compound & system & theory & remark & result \\
\hline
amorphous Ga-Zn oxide (Ga:Zn = 2:1) & O atom (bonded to 2 Ga and 1 Zn; 3.09 Å from the defect) at interstitial H (charge -1; as a hydroxyl; nearest metals Ga at 2.5 Å, Zn at 2.5 Å, Zn at 2.5 Å, Ga at 3.0 Å and Ga at 3.0 Å) & DFT (r2SCAN) & such values missed their lab check; a learned potential made the glass; metals trap two of the electrons; includes a lasting rearrangement of the glass & ¹⁷O quadrupole coupling constant (C_Q) 5.15 MHz; asymmetry parameter η of the electric field gradient tensor 0.74 \\
low-cristobalite SiO$_{2}$(101) (single-silanol coverage: 4.9 nm⁻²) & band of the O-H stretch of weakly hydrogen-bonded OH bonded to Si (one mode per cell) at the reacting site before the step O-SiMe3* + GaMe3 → O-GaMe2* + SiMe4 (earlier: SiMe3(NMe2) binds at O-H and loses NMe2 as HNMe2), A$_{cell}$ = 1.6 nm² & r2SCAN+rVV10 & such values missed their lab check in r2SCAN+rVV10; rough for a hydrogen-bonded group & fundamental frequency in the Morse oscillator model 3565 cm-1 \\
amorphous HfO$_{2}$ surface at a coverage of 6.7 F atoms per nm² & Cl atom (bonded to Al, and to Hf of the surface) of intact adsorbed AlMe2Cl, adsorbed at a surface density of 0.84 × 10¹⁴ per cm² & HSE06 ΔSCF on r2SCAN+rVV10 geometries & not checked against measurements; one small patch, and a learned potential made the glass; the surface is metastable, as it has a lower form & Cl 2p3/2 CLS relative to Cl bonded to Al in gas-phase dimethylaluminium chloride -0.62 eV \\
initially bare Rh(100), after adsorbing 13.9 S per nm² & reaction S(g) → S(surface), 1.15 nm² cell & r2SCAN+rVV10 & this method missed its lab check; a rebuilt layer, which a real surface needn't reach; its electronic state is in doubt; r2SCAN+rVV10's magnetism here may be an artefact & mean differential reaction energy over the range from zero to this coverage -4.90 eV \\
amorphous indium gallium zinc oxide with an atomic ratio of In:Ga:Zn = 2:3:1 & In atom (bonded to 5 O; 2.66 Å from the defect) at interstitial H (charge +1; as a hydroxyl; nearest metals Ga at 2.5 Å, In at 2.7 Å, In at 2.9 Å, Zn at 3.1 Å and Ga at 3.1 Å) & DFT (r2SCAN) & not checked against measurements; a learned potential made the glass; without the cell's charged background, about 0.2 eV higher per unit of positive charge; with the core hole its sign may differ & initial-state In 1s binding energy relative to the average for indium in the defect-free film 0.47 eV; initial-state In 1s core-level binding energy shift relative to the same atom in the defect-free structure 0.24 eV \\
amorphous In-Zn oxide (In:Zn = 1:5) & In atom (bonded to 5 O; 3.37 Å from the defect) at an O vacancy (charge 0; the missing O was bonded to 1 In and 3 Zn; nearest metals Zn at 1.7 Å, Zn at 1.7 Å, Zn at 1.7 Å, In at 2.5 Å and In at 3.4 Å) & DFT (r2SCAN) & not checked against measurements; a learned potential made the glass; with the core hole its sign may differ & initial-state In 1s binding energy relative to the average for indium in the defect-free film 0.06 eV; initial-state In 1s core-level binding energy shift relative to the same atom in the defect-free structure -0.02 eV \\
the reaction IrCp(CO)2* → IrCp(CO)* + CO* on Ir(211) precovered with 7.7 O per nm² & 1.82 nm² cell & harmonic transition-state theory on optB88-vdW//rev-vdW-DF2 & the same calculation in rev-vdW-DF2 missed its lab check on clean surfaces' barriers; an adsorbed state may be short-lived; may be too fast, as any rise to the separated fragments isn't counted & log₁₀ of the forward rate constant k$_{f}$ (s⁻¹) at 200 °C 10.9; log₁₀ of the forward rate constant k$_{f}$ (s⁻¹) at 300 °C 11.1; log₁₀ of the forward rate constant k$_{f}$ (s⁻¹) at 400 °C 11.2 \\
clean Ru(0001) surface & surface Ru atom (bonded to 9 Ru, and to P of the adsorbate; 0.1 Å above the adsorbate-free surface's top heavy atom) beside intact adsorbed PCl3, adsorbed at a surface density of 0.99 × 10¹⁴ per cm² & r2SCAN on r2SCAN+rVV10 geometries & at best metastable, as a reacted form is lower & Bader charge on Ru in the ground state -0.16 e; net Bader charge of the core-ionized ruthenium atom, core-hole charge included -0.45 e \\
amorphous indium gallium zinc oxide with an atomic ratio of In:Ga:Zn = 1:2:1 & H atom (neighbours Zn at 1.78 Å (which has 4 O), In at 1.85 Å (5 O); nearest O at 2.27 and 2.36 Å) at an O vacancy with one H 2.3 Å away (charge -1; as H on metal; the missing O was bonded to 1 In, 2 Ga and 1 Zn; the metals nearest to the vacant site are Ga at 1.6 Å, In at 1.7 Å, Ga at 2.5 Å, Zn at 2.6 Å and In at 3.7 Å) & DFT (r2SCAN) & such values missed their lab check, which had only other elements; a learned potential made the glass; metals trap two of the electrons, and in HSE06 such forms are almost never as stable as charge +1 & ²H quadrupole coupling constant C_Q 0.066 MHz; asymmetry parameter η of the electric field gradient tensor 0.19 \\
P21/c ZrO$_{2}$ with 6.25% of the cations replaced by Na, charge-balanced by O vacancies at 4.69% site concentration & cell and ions relaxed to zero stress, single Zr$_{30}$Na$_{2}$O$_{61}$ SQS cell & DFT (r2SCAN) & not checked against measurements & relative energy with respect to the ferroelectric Pca2_1 phase -54.7 meV per formula unit \\
third intermediate in the aqueous cleavage of the Si-O bond of SiF3-OAl(OH)3⁻ (a cluster model of a silicate of Al) by water & 3 further explicit waters, in pure water, associative path; at this point: adduct & B3LYP-D4/C-PCM & - & length of the Si–O bond to the leaving group 1.709 Å \\
otherwise H-passivated (111) surface of Si & band of the umbrella of SiH3 bonded to Si (one mode per cell) at the reacting site after the step Si2H6(g) → Si2H5* + H* (at two neighbouring top atoms (bare Si and bare Si)), A$_{cell}$ = 1.2 nm² & rev-vdW-DF2 & not checked against measurements; the product may have lower forms & infrared intensity per cell for polarization perpendicular to the surface 36 km/mol \\